At the GGA-PBEsol level, a (11-20) slab of RbLuOS [R3m, rhombohedral] (3.7 Å slab) (remark: doubtful: it includes the strain energy of another functional's geometry) shows a γ_surf of 0.4 J/m^2.
According to PET-MAD-S 1.6 (machine-learned potential), the (100) surface of SnSi2CGe2 [Imm2] (7.7 Å film) has a γ_surf of 1.3 J/m^2.
According to GGA-PBEsol, a (010) slab of IrCu5Al4 [C2/m, monoclinic] (4.0 Å slab) has a γ_surf of 1.6 J/m^2.
According to PET-MAD-S 1.6 (machine-learned potential), the (010) surface of TaWN2 [Pmc21] (5.8 Å film) has a γ_surf of 2.7 J/m^2.
According to GGA-PBE, the (100) surface of Ti2SiGe3 [C2] (4.3 Å film) has a γ_surf of 1.2 J/m^2.
According to r2SCAN meta-GGA, a (100) slab of SrLaCuO4 [I4mm, tetragonal] (5.7 Å slab) (remark: doubtful: it includes the strain energy of another functional's geometry) has a γ_surf of 1.2 J/m^2.
According to GGA-PBEsol, a (100) slab of WMoN2 [Imm2, orthorhombic] (4.3 Å slab) has a γ_surf of 2.3 J/m^2.
According to revPBE, a (001) slab of TiSiGe [P2/c, monoclinic] (8.4 Å slab) (remark: doubtful: it includes the strain energy of another functional's geometry) has a γ_surf of 1.8 J/m^2.
According to PET-OMat-S (machine-learned potential), a (100) slab of PtNiGe2 [Pmn21, orthorhombic] (3.6 Å slab) has a γ_surf of 0.8 J/m^2.
At the GGA-PBEsol level, a (001) slab of HfO2 [Pbca, orthorhombic] (15.3 Å slab) (remark: doubtful: it includes the strain energy of another functional's geometry) shows a γ_surf of 1.7 J/m^2.
At the GGA-PBEsol level, a (0001) slab of α-Ga2O3 [R-3c, rhombohedral] (9.0 Å slab) shows a γ_surf of 1.1 J/m^2.
According to PET-OMat-S (machine-learned potential), the (001) surface of MoFe2B4 [Immm] (6.3 Å film) has a γ_surf of 2.4 J/m^2.